compound	symmetry	case	method	remark	result
NiSi	Pmmn, no. 59	-	MS2	-	density of states within about 0.2 eV of the Fermi energy 0.257 states/eV per atom; Fermi velocity averaged over the Fermi surface 5.842 10⁵ m/s
Sb$_2$S$_2$Te	I4/mmm, no. 139	at 3 GPa	PBE	doubtful	density of states within about 0.2 eV of the Fermi energy 0.123 states/eV per atom